With r²SCAN on r²SCAN+rVV10 geometries, we obtain for a C atom (bonded to 3 H and C; one of 2 alike) of intact adsorbed acetylacetone (enol) on HfO₂ (amorphous, 6.7 surface OH per nm²) (coverage = 0.84/nm2) (remark: one small patch, and a learned potential made the glass) a net Bader charge of the carbon atom in the ground state of 0.01 e, a final-state Bader charge of C, including the core-hole charge of -1.13 e, an adsorbate Bader electron gain in the core-hole state (overstates charge transfer) of 0.09 and a max–min spread in initial-state C 1s chemical shifts among like atoms of 0.31 eV.